DFT results

| Compound | Space group | System | Theory | Remark | Result |
|---|---|---|---|---|---|
| CrB-type HfAl | Cmcm | - | PBEsol + Boltzmann transport | the same calculation in r2SCAN missed its lab check | electron mean free path λ along a at 295 K, from the ρλ product and the phonon-limited resistivity 4.31 nm; EMFP at 295 K, ∥ b (ρλ product / phonon-limited resistivity) 4.36 nm; EMFP at 295 K, ∥ c (ρλ product / phonon-limited resistivity) 5.08 nm; current-weighted average electronic mean free path in the a direction at 295 K 4.98 nm; current-weighted electron mean free path along the b axis at 295 K 4.46 nm; current-weighted average electronic mean free path in the c direction at 295 K 5.46 nm |
| wurtzite AlN | - | Ni_i, neutral charge state, defect density 1×10²⁰ cm⁻³ | r²SCAN + T-matrix and Boltzmann transport | this method missed its lab check | mean defect-induced phonon scattering rate at 2 THz 0.92 ns⁻¹; mean defect-induced phonon scattering rate at 3 THz 8.5 ns⁻¹; mean defect-induced phonon scattering rate at 4 THz 100 ns⁻¹; mean defect-induced phonon scattering rate at 6 THz 79 ns⁻¹; mean defect-induced phonon scattering rate at 8 THz 93 ns⁻¹; mean defect-induced phonon scattering rate at 12 THz 99 ns⁻¹ |
| gas-phase reaction WBr4 + SiH4 → WHBr3 + SiH3Br | - | - | transition-state theory on ωB97M-V//PBE0-D3(BJ) | not checked against measurements; oxidative addition wasn't searched | log10 of the rate per molecule in s⁻¹ at a co-reactant partial pressure of 100 Pa and 200 °C -5.6; log10 of the rate per molecule in s⁻¹ at a co-reactant partial pressure of 100 Pa and 300 °C -4.0; log10 of the rate per molecule in s⁻¹ at a co-reactant partial pressure of 100 Pa and 400 °C -2.9 |
| aqueous conversion of [BiCl2(H2O)6]⁺ (dodecahedral, singlet) to [BiCl2(H2O)4]⁺ (pentagonal pyramidal, singlet) | - | mass-balanced with liquid-phase water | LC-ωPBE-D3(BJ)/SMD//B3LYP-D4 with no outer waters | not checked against measurements | standard Gibbs energy change (ΔG°, 25 °C) -12.1 kJ/mol |
| reaction Cu(dmap)2(g) → Cu(s) + 2 CH3N(CH3)CH2C(CH3)O(g) + H2(g) | - | dmap: 1-dimethylamino-2-propoxide | rev-vdW-DF2 | this method missed its lab check, putting depositions too far uphill | electronic reaction energy ΔEr 0.31 eV; reaction free energy ΔG(T = 200 °C, pi = 1 bar for each gas) -1.78 eV; reaction free energy ΔG(T = 300 °C, pi = 1 bar for each gas) -2.15 eV; reaction free energy ΔG(T = 400 °C, pi = 1 bar for each gas) -2.52 eV |
| amorphous InGaZnO4 (a-InGaZnO4) | - | O atom (bonded to 2 In and 1 Ga; 3.40 Å from the defect) at an O vacancy holding one H (charge +1; as H on metal; the missing O was bonded to 1 In, 1 Ga and 1 Zn; nearest metals Ga at 1.8 Å, Zn at 2.1 Å, In at 2.4 Å, Zn at 3.0 Å and Ga at 3.5 Å) | HSE06 on r²SCAN geometries | such values missed their lab check; a learned potential made the glass; includes a lasting rearrangement of the glass | ¹⁷O quadrupole coupling constant (C_Q) 7.03 MHz |
| aqueous-phase conversion of [VO(O2)(OH)2]⁻ to [VO2(O2)(OH)]²⁻ with release of H⁺ | - | ligand, in any protonation state: peroxide | r²SCAN-D4/SMD//B3LYP-D4 with no outer waters and a literature proton hydration energy | the same calculation in ωB97M-V/SMD missed its lab check; the method's mean absolute error on like measurements is 4.0 log units | pKa (25 °C) 11.9 |
| W(110) with its terrace covered by 3.5 F per nm² | - | etch step *WOF3 + *F → WOF4(g) (the W is an adatom, and takes F from the terrace), surface unit cell of 1.13 nm² | RPBE//r²SCAN+rVV10 | not checked against measurements; a higher saddle may lie on the way | reaction barrier 1.02 eV; energy barrier of the back reaction from an intermediate 0.20 eV; overall barrier including desorption (largest rise from any state to a later one) 2.24 eV |
| m-ZrO2 | - | V_O–V_O pair, charge +1, spin 1/2, on the O site with 4 Zr at a mean 2.21 Å and the O site with 3 Zr at a mean 2.09 Å, about C1 symmetry, nucleus: Zr with 5 O at 2.03 to 2.23 Å, 3.47 Å from the atom with the most spin | DD-PBE0 on HSE06 geometries | hardly checked against measurements for such a metal; much of the isotropic part may be the PAW potential's error; the isotropic part is numerically unsure by about 3 MHz; the orbital term is left out, and may be large; the isotropic part lacks core polarization | ⁹¹Zr isotropic hyperfine coupling constant -15.5 MHz |
| gas-phase dissociation MoO2(OiPr)⁻ → MoO(OiPr) + O⁻ | - | - | ωB97M-V//ωB97X-D3(BJ) | not checked against measurements | reaction energy for dissociation at 0 K 6.63 eV |
| trimethylsilyl-passivated SiO2 (101) surface (α-cristobalite model) with 2.4 ≡Si-O-SiMe3 and 2.4 OH per nm² | - | etch step (*O)Si(CH3)3 + HF(g) + NH3(g) → (*O)SiF(CH3)2 + CH4(g) + NH3(g) (HF replacing CH3, with NH3 as the proton's relay), surface unit cell of 1.63 nm² | transition-state theory on ωB97M-V//r²SCAN+rVV10 | r2SCAN+rVV10 missed its lab check on barriers; a higher saddle may lie on the way | log10 of the rate constant (s⁻¹) from the adsorbed state at 25 °C -23.7; log10 of the rate constant (s⁻¹) from the adsorbed state at 250 °C -8.1; log10 of the rate constant (s⁻¹) from the adsorbed state at 600 °C 0.3 |
| a-InGaZnO (In:Ga:Zn = 1:4:1) with one O atom replaced by N | - | O site, first coordination shell in the undefected structure: 3 Ga at 1.85, 1.91, 2.01 Å | HISS | a learned potential made the glass; not checked against measurements, and a related check on crystals missed; a single hole may be bound too weakly; one site in one model | effective two-electron correlation energy (U_eff) -0.57 eV |
| the gas-phase dissociation BMeI2 → BI2 + CH3 | - | - | r²SCAN-D4//ωB97X-D3(BJ) | not checked against measurements | bond cleavage energy at 0 K 4.01 eV |
| polar orthorhombic (Pca21) ZrO2 with Al on 6.25% of the cation sites, compensating vacancies on 1.56% of the O sites and uncompensated vacancies on 1.56% of the O sites | - | stress-free, one quasi-random Zr30Al2O62 cell, uniform polarization reversal with oxygen crossing the cation planes, through Pbcm | DFT (PBEsol) | the same calculation in r2SCAN+rVV10 missed its lab check; real films switch at far lower fields | ideal coercive field from the steepest point of the switching energy profile, forward 15.4 MV/cm; backward-switching intrinsic Ec, from the steepest gradient of the energy–polarization path 12.8 MV/cm |
| cubic Al | Fm-3m, no. 225 | Rh_Al | r²SCAN + defect scattering theory | - | residual resistivity per atomic percent in the dilute limit 4.16 μΩ cm per at.% |
| a-HfO2 with a surface OH coverage of 6.7 per nm² | - | reaction HfCpCl3 → Hf(C5H5)Cl2* + Cl* (HfCpCl3 = trichloro(cyclopentadienyl)hafnium), 1.19 nm² surface unit cell | optB88-vdW//r²SCAN+rVV10 | not checked against measurements; one patch of a glass that a learned potential made | reaction energy before product desorption, relative to the separated reactants -1.94 eV |